Simulation summary

the surface reaction Si(CH3)2(CHCH2)_ads → Si(CH3)(CHCH2)_ads + CH3_ads over Cu(111) was studied in harmonic transition-state theory on RPBE//rev-vdW-DF2, where its decadic logarithm of the forward rate coefficient in s⁻¹ at 200 °C equals -2.4, its decadic logarithm of the forward rate coefficient in s⁻¹ at 300 °C equals 0.4, its decadic logarithm of the forward rate coefficient in s⁻¹ at 400 °C equals 2.3 and its log10 of the reverse rate constant in s⁻¹ at 300 °C, per site at unit coverages equals 9.0.
The intrinsic I_1 fault on the (0001) plane in ruthenium (P63/mmc) (biaxially compressed by 2% in the plane) was studied in LDA on r2SCAN geometries (remark: not checked against measurements), where its fault energy per unit area equals 334 mJ/m².